Computed values

We ran GGA-PBEsol on intermetallic Ba₃CaZn₄Sn₄ [C2/m, No. 12] and found that its theoretical density is 5.689 g cm⁻³, its mean NN distance is 2.936 Å, its cell length a is 20.36 Å, its lattice parameter b is 4.627 Å, its lattice constant c is 8.008 Å and its β (conventional cell) is 113.1 degrees.